* an extra Sc atom in amorphous Si2N2O, charge +3, mean over cells' lowest sites: DFT-r2SCAN (remark: a learned potential made the glass; the guest binds to a flaw of the glass in some cells) net atomic charge of Sc from Bader analysis 2.11 e, total magnetisation 0.0 Bohr magnetons
* bixbyite Sc2O3, vacancy-vacancy pair (V_O–V_Sc), charge -3, on the Sc site with 6 O at 2.12 Å, atom: Sc with 5 O at 2.07 to 2.23 Å, 2.0 Å from the defect: DFT-r2SCAN (remark: the vacancy's electrons may be shared out unevenly) ground-state Bader charge of Sc 1.56 e, Sc Bader charge variation ΔQ with respect to the perfect lattice -0.51 e
* Nb2N in P-31m, Sc on Nb's site: DFT-r2SCAN q_Bader(Sc) 1.50 e, Sc magnetic moment 0 Bohr magnetons, Ω_rel 1.4 Å^3, shortest Sc-N interatomic distance 2.19 Å
* W in Im-3m, Sc diffusion by exchange with a vacancy, on the W sublattice, in a pair with one W vacancy: DFT-r2SCAN QTAIM (Bader) net atomic charge of Sc at the saddle point 1.42 e, local magnetic moment on Sc in the transition state 0 Bohr magnetons, relaxation volume ΔV_rel at the transition state -1.3 Å^3, shortest Sc–W separation in the transition-state geometry 2.75 Å
* Sc adatom on free-standing O-doped 1H-WS2 monolayer (one upper-face S replaced by O), in its adsorbed configuration, reached from the upper face: r2SCAN+rVV10 net atomic charge of Sc from Bader analysis 1.55 e, site-projected moment of Sc (Hirshfeld scheme) 0.44 Bohr magnetons, total magnetisation 1 Bohr magnetons, nearest-neighbor Sc–O distance 1.88 Å, nearest-neighbor Sc–S distance 2.55 Å, nearest-neighbor Sc–W distance 2.76 Å
* ZrSi2 in Cmcm, Sc replacing Zr (Sc_Zr): DFT-r2SCAN q_Bader(Sc) 1.46 e, Sc magnetic moment 0 Bohr magnetons, Ω_rel -0.2 Å^3, shortest Sc-Si interatomic distance 2.71 Å